Calculated properties

Within ωB97X-D3(BJ), gaseous Mo(vtms)(CO)4⁺ (doublet, cation of: tetracarbonyl(vinyltrimethylsilane)molybdenum) (remark: a structure keeps a stray imaginary mode) is found to have a Hirshfeld charge on the Mo atom of 0.39 e, a Hirshfeld charge on the vinyltrimethylsilane ligand of 0.35 e, a least positive Hirshfeld charge on one carbonyl ligand of 0.05 e, a most positive Hirshfeld charge on one carbonyl ligand of 0.10 e, a Hirshfeld spin population on the Mo atom of 0.71 and a Hirshfeld spin population on the vinyltrimethylsilane ligand of 0.06.